Crystal, Space group, System, Functional, Result
SnGe5Se3Te3, "Cm, monoclinic", -, PET-OMat-S (machine-learned potential), atomic volume 27 Å³/atom
RbScGeBr6, P312, "(11-20) surface, 10.5 Å film", PET-MAD-S 1.6+D3(BJ) (machine-learned potential), specific surface energy 0.2 J m-2
InAl4As2Sb3(010) surface, "Cm, monoclinic", 6.4 Å thin film, DFT (LDA), E_vac − E_CBM 5.0 eV
Ti6CoS2(10-10) surface, "P-62m, hexagonal", 11.6 Å thin film, MACE-MPA-0 (machine-learned potential), specific surface energy 1.3 J m-2
IrCo14Ni, "P4/mmm, tetragonal", -, DFT (r2SCAN), N(E) within ~0.4 eV of E_F 0.805 states/eV per atom; degree of spin polarisation around E_F -65.47 %; highest spin magnetic moment among all atomic sites 2.001 μB
SrCaAg, C2/m, "(110) surface, 4.0 Å film", DFT-PBEsol, N(E) within ~0.2 eV of E_F 0.900 states/eV per atom
Mg2GaAl3O8, "R3m, rhombohedral", "neutral O vacancy defect (Vac_O) (next to 3 Al and 1 Mg), 56-site supercell, all Δμ = 0 relative to the elemental phases", DFT-PBEsol, formation energy E_f 6.6 eV
MgYZn(10-10) surface, "P-62m, hexagonal", 12.9 Å thin film, DFT-PBEsol, E_vac − E_F 3.2 eV
LaPdPb, P-62m, "(10-10) surface, 6.7 Å film", hybrid DFT (HSE06), calculated bandgap energy 0.0 eV
Hf6Ga2N, "Fm-3m, cubic", -, rMS-RPBEl, E_form -0.5 eV/atom
LiCu6Al, "Amm2, orthorhombic", -, DFT (r2SCAN), lattice parameter a 4.194 Å; b lattice parameter 5.117 Å; c 8.845 Å; ρ 7.265 g/cm³; ⟨d_NN⟩ 2.537 Å; average distance from Li to its 12 nearest neighbors 2.564 Å
Sc2Pd5PtSi, "Cm, monoclinic", -, DFT (r2SCAN), ρ 9.457 g/cm³; ⟨d_NN⟩ 2.447 Å; lattice parameter a 9.559 Å; b lattice parameter 5.533 Å; c 6.444 Å; conventional unit cell angle β 119.5 °